Simulation summary

Crystal; Space group; Theory; Result
Re4S5Se3; Pm, #6; PBE+D3(BJ); "density 8.634 g/cc; mean nearest-neighbour distance 2.418 angstrom; lattice parameter along the a axis 5.747 angstrom; length of lattice vector b 3.053 angstrom; unit-cell edge length c 12.52 angstrom; ∠(a, c) of the conventional cell 90.86 deg"
Na2SSe2; Cmc21, #36; DFT-r2SCAN; "density 3.282 g/cc; mean nearest-neighbour distance 2.523 angstrom; lattice parameter along the a axis 7.225 angstrom; length of lattice vector b 9.509 angstrom; unit-cell edge length c 6.952 angstrom; average S nearest-neighbor distance 2.252 angstrom"
RuNiPtAl3; C2/m; DFT-r2SCAN; "density 9.198 g/cc; mean nearest-neighbour distance 2.549 angstrom; lattice parameter along the a axis 8.206 angstrom; length of lattice vector b 6.215 angstrom; unit-cell edge length c 6.494 angstrom; ∠(a, c) of the conventional cell 108.1 deg"
Al6Co2Ni; P-31m, #162; DFT-PBEsol; "density 4.665 g/cc; mean nearest-neighbour distance 2.438 angstrom; lattice parameter along the a axis 4.789 angstrom; unit-cell edge length c 6.066 angstrom; mean interatomic distance between nickel and its 6 nearest neighbouring atoms 2.447 angstrom; mean interatomic distance between cobalt and its 6 nearest neighbouring atoms 2.437 angstrom"
Al3InS8Sr2; Pm, #6; DFT-PBE; "density 3.003 g/cc; mean nearest-neighbour distance 2.405 angstrom; lattice parameter along the a axis 6.083 angstrom; length of lattice vector b 10.68 angstrom; unit-cell edge length c 6.129 angstrom; ∠(a, c) of the conventional cell 119.4 deg"
Ge7SSe5SnTe2; Pm, #6; rev-vdW-DF2; "density 5.459 g/cc; mean nearest-neighbour distance 2.615 angstrom; lattice parameter along the a axis 8.813 angstrom; length of lattice vector b 3.996 angstrom; unit-cell edge length c 12.13 angstrom; ∠(a, c) of the conventional cell 111.2 deg"
LaO14Ta2Y5; C2/m, #12; DFT-r2SCAN; "density 6.588 g/cc; mean nearest-neighbour distance 2.095 angstrom; lattice parameter along the a axis 7.392 angstrom; length of lattice vector b 10.59 angstrom; unit-cell edge length c 7.531 angstrom; ∠(a, c) of the conventional cell 90.04 deg"
Ge3HfN8Sn4; Pm, #6; DFT (LDA); "density 7.231 g/cc; mean nearest-neighbour distance 1.949 angstrom; lattice parameter along the a axis 5.122 angstrom; length of lattice vector b 5.669 angstrom; unit-cell edge length c 7.776 angstrom; ∠(a, c) of the conventional cell 90.67 deg"
CsK3Na4Se4; P-43m; DFT-r2SCAN; "density 2.655 g/cc; mean nearest-neighbour distance 3.178 angstrom; lattice parameter along the a axis 7.439 angstrom; mean interatomic distance between potassium and its 4 nearest neighbouring atoms 3.179 angstrom; mean interatomic distance between cesium and its 4 nearest neighbouring atoms 3.354 angstrom"
La4Mn7CoGe4; R3m; DFT (LDA); "density 7.380 g/cc; mean nearest-neighbour distance 2.409 angstrom; lattice parameter along the a axis 8.189 angstrom; unit-cell edge length c 14.99 angstrom; mean interatomic distance between cobalt and its 7 nearest neighbouring atoms 2.439 angstrom; mean interatomic distance between manganese and its 7 nearest neighbouring atoms 2.417 angstrom"
AlGaLu2O6; R3, #146; DFT-PBE; "density 8.129 g/cc; mean nearest-neighbour distance 1.986 angstrom; lattice parameter along the a axis 5.338 angstrom; unit-cell edge length c 13.48 angstrom; mean interatomic distance between aluminum and its 6 nearest neighbouring atoms 1.943 angstrom; mean interatomic distance between gallium and its 6 nearest neighbouring atoms 2.028 angstrom"
TiNb3C4; Pm-3m; DFT-PBEsol; "density 7.222 g/cc; mean nearest-neighbour distance 2.208 angstrom; lattice parameter along the a axis 4.416 angstrom; mean interatomic distance between titanium and its 6 nearest neighbouring atoms 2.208 angstrom; mean interatomic distance between niobium and its 6 nearest neighbouring atoms 2.208 angstrom"